a-HfO$_{2}$/a-In$_{3}$GaZn$_{2}$O$_{8}$ interface with a nearby oxygen vacancy, 1.2 Å into the amorphous HfO2 from interface 2, total charge +2, reaction: H in the O vacancy + H on a nearby anion → the vacancy + H2
functional: r²SCAN + transition-state theory with a kT/h prefactor
remark: one path at one site in one model; an end point may not be fully relaxed; may include a change elsewhere in the stack; the reactants have a lower arrangement; not checked against measurements
decadic logarithm of the forward rate constant in 1/s, corrected for zero-point energy, at 125 °C: 7.3
decadic logarithm of the forward rate constant in 1/s, corrected for zero-point energy, at 400 °C: 9.8